Simulation summary

ThGa2 [I41/amd] / HSE06 + SOC / S_undoped(300 K) with DOS scattering: -15 μV/K / S_undoped(600 K) with DOS scattering: 13 μV/K / S_undoped(900 K) with DOS scattering: 27 μV/K